In the lab, Pt3Zn (Pm-3m) shows a = 3.89 Å (L1_2, stable below about 800 C). DFT (PBE) predicts that Cu3Au-type Pt₃Zn has a density of 17.81 g/cm³, a mean distance to the nearest neighbour of 2.778 Å, a lattice constant a of 3.929 Å and a mean distance from the Pt site to its 12 nearest neighbours of 2.778 Å.
DFT (PBE) predicts that TiNbSi2 in P4/mmm has a density of 4.872 g/cm³, a mean distance to the nearest neighbour of 2.558 Å, a lattice constant a of 3.622 Å, a lattice constant c of 5.116 Å and a mean distance from the Si site to its 6 nearest neighbours of 2.560 Å.
DFT (PBEsol) gives HfZrN₂ in P-1 a density of 10.69 g/cm³ and a mean distance to the nearest neighbour of 2.251 Å.
Experimentally, MgCl2 (hexagonal, R-3m) has a density of 2320 kg/m³ (298 K). PBE+D3(BJ) gives MgCl2 in Cmcm a density of 2.070 g/cm³, a mean distance to the nearest neighbour of 2.415 Å, a lattice constant a of 4.291 Å, a lattice constant b of 7.473 Å, a lattice constant c of 9.527 Å and a shortest distance from Mg to another atom of 2.382 Å.